Simulation summary

SevenNet-l3i5 (machine-learned potential) gives AgCs2F6Rh (space group Fm-3m) (remark: without LO-TO splitting) a top zone-centre optical mode of 434 cm^-1.

SevenNet-l3i5 (machine-learned potential) gives Pt3Si4Zr2 (space group Cmce) (remark: without LO-TO splitting) a top zone-centre optical mode of 378 cm^-1.

PET-OMAD-S (machine-learned potential) predicts that In4P4SZn (space group R3m) (remark: without LO-TO splitting) has a top zone-centre optical mode of 352 cm^-1.

PBEsol predicts that Ni3Sb (space group I4/mmm) (remark: without LO-TO splitting) has a top zone-centre optical mode of 256 cm^-1.

PBEsol gives BS2Se3Y6 (space group C2/m) (remark: without LO-TO splitting) a top zone-centre optical mode of 446 cm^-1.

PET-OMAD-S (machine-learned potential) predicts that Au5InSb2 (space group P2_1/m) (remark: without LO-TO splitting) has a top zone-centre optical mode of 150 cm^-1.

PBEsol gives CdLiRbS2 (space group C2/m) (remark: without LO-TO splitting) a top zone-centre optical mode of 391 cm^-1.

PET-OMat-S (machine-learned potential) predicts that BaMg5Pt2 (space group Immm) (remark: without LO-TO splitting) has a top zone-centre optical mode of 319 cm^-1.

PBEsol predicts that Ga2MnPd (space group P4/mmm) (remark: without LO-TO splitting) has a top zone-centre optical mode of 246 cm^-1.

PBEsol gives IrO8V2W (space group Imm2) (remark: without LO-TO splitting) a top zone-centre optical mode of 756 cm^-1.

PBEsol gives Y2IrGa3 (space group P63/mmc) (remark: without LO-TO splitting) a top zone-centre optical mode of 260 cm^-1.

PBEsol predicts that Y3AuAl3Ge2 (space group P-62m) (remark: without LO-TO splitting) has a top zone-centre optical mode of 308 cm^-1.